PBEsol run on ordered TiRhAs0.25P0.75 [P-43m] finished: formation energy = -0.97 eV atom⁻¹
HSE06 run on NaCaIrH6 [P4/nmm] finished: computed band gap = 4.78 eV